Calculated properties

We ran r2SCAN+rVV10 on glassy Al₂O₃-SiO₂-K₂O-SrO (molar ratio 25:50:17.9:7.1) (remark: a learned potential made the glass) and found that its mass density (ρ) is 2.525 g/cm3, its Young's modulus is 56.9 GPa, its average number of nearest neighbors per cation is 4.96, its average nearest-neighbor bond length is 2.193 Å and its per-atom formation energy is -3.00 eV atom⁻¹. We ran r2SCAN+rVV10 on glassy SiO₂-GeO₂-ZnO (molar ratio 76:17:7) (remark: a learned potential made the glass) and found that its mass density (ρ) is 2.627 g/cm3, its Young's modulus is 64.0 GPa, its average number of nearest neighbors per cation is 3.98, its average nearest-neighbor bond length is 1.660 Å and its per-atom formation energy is -2.67 eV atom⁻¹. We ran r2SCAN+rVV10 on glassy Te₆₃Ge₂₈Sb₉ (remark: a learned potential made the glass) and found that its mass density (ρ) is 5.550 g/cm3, its Young's modulus is 23.5 GPa, its mean coordination number is 2.76, its average nearest-neighbor bond length is 2.729 Å and its per-atom formation energy is 0.0398 eV atom⁻¹. When glassy SnO₂-In₂O₃-WO₃ (molar ratio 68.3:24.2:7.5) is calculated with r2SCAN+rVV10 (remark: a learned potential made the glass), the mass density (ρ) is 6.626 g/cm3, the Young's modulus is 111 GPa, the average number of nearest neighbors per cation is 5.73, the average nearest-neighbor bond length is 2.092 Å and the per-atom formation energy is -1.79 eV atom⁻¹.